crystal & symmetry & functional & mean density of states in a window of roughly ±0.2 eV centred on E$_{F}$ [states/eV per atom] & Fermi-surface average of v$_{F}$ [10⁵ m/s] \\
\hline
ScCuNiSn & No. 216 & WC & 0.414 & 4.408 \\